Q: What does DFT-r2SCAN give for CsCl-type LuIr?
A: The mean energy of a set of vacancies is 1.96 eV.

Task: estimate the DFT-r2SCAN result for SrPd2Al9 (No. 141).
Answer: mean energy of a set of vacancies 0.39 eV

Task: estimate the r²SCAN+rVV10 result for La2CdBi4 (P-4m2).
Answer: mean energy of a set of vacancies 1.43 eV

Task: estimate the DFT-r2SCAN result for Pt2Mo-type MoNi2 (Immm).
Answer: mean energy of a set of vacancies 2.05 eV

Q: What does DFT-r2SCAN give for Fe2Co3 (No. 139)?
A: The mean energy of a set of vacancies is 1.99 eV.

Q: What does DFT-r2SCAN give for Fe7Ni3 (No. 12)?
A: The mean energy of a set of vacancies is 1.59 eV.

Q: What does DFT-r2SCAN give for Y2MgCo2 (No. 71)?
A: The mean energy of a set of vacancies is 1.81 eV.

Q: What does DFT-r2SCAN give for TiPt3Cu2 (No. 65)?
A: The mean energy of a set of vacancies is 1.41 eV.

Q: What does DFT-r2SCAN give for Sr2AlGe3 (No. 62)?
A: The mean energy of a set of vacancies is 1.15 eV.

Task: estimate the DFT-r2SCAN result for YNiSi3 (No. 65).
Answer: mean energy of a set of vacancies 2.08 eV

Q: What does DFT-r2SCAN give for PdCu7 (Fm-3m)?
A: The mean energy of a set of vacancies is 1.22 eV.

Task: estimate the DFT-PBEsol result for LaRu4Sb12 (No. 204).
Answer: mean energy of a set of vacancies 2.40 eV

Task: estimate the DFT-PBEsol result for La4Ir (No. 57).
Answer: mean energy of a set of vacancies 1.09 eV

Q: What does DFT-r2SCAN give for PrZnGe (No. 194)?
A: The mean energy of a set of vacancies is 1.91 eV.

Task: estimate the DFT-r2SCAN result for HfMn6Si6 (No. 191).
Answer: mean energy of a set of vacancies 2.28 eV

Q: What does DFT-r2SCAN give for B2 PdAl (Pm-3m)?
A: The mean energy of a set of vacancies is 0.77 eV.

Q: What does DFT-r2SCAN give for VNi12Ge3 (P4/mmm)?
A: The mean energy of a set of vacancies is 1.11 eV.

Q: What does DFT-r2SCAN give for Mn2CoAl (No. 216)?
A: The mean energy of a set of vacancies is 1.24 eV.

Q: What does DFT-r2SCAN give for ScMgAl2 (P4/mmm)?
A: The mean energy of a set of vacancies is 1.76 eV.

Task: estimate the DFT-r2SCAN result for Ti6Rh7Ga16 (No. 225).
Answer: mean energy of a set of vacancies 0.54 eV

Task: estimate the DFT-r2SCAN result for Ti4VGe3 (No. 162).
Answer: mean energy of a set of vacancies 2.33 eV

Task: estimate the DFT-r2SCAN result for Mn3CoSi (No. 198).
Answer: mean energy of a set of vacancies 1.60 eV

Task: estimate the DFT-r2SCAN result for CoGa2 (No. 123).
Answer: mean energy of a set of vacancies 0.95 eV

Task: estimate the DFT-r2SCAN result for Fe2Zn11 (I-43m).
Answer: mean energy of a set of vacancies 0.54 eV